DFT results

CaNi2Si in No. 194 was studied in r2SCAN+rVV10, where its E_form equals -0.53 eV per atom.